{"formula": "AgGe2SbTe4", "sg": "R3m", "xc": "DFT (r2SCAN)", "volume [Å³/atom]": 27.9}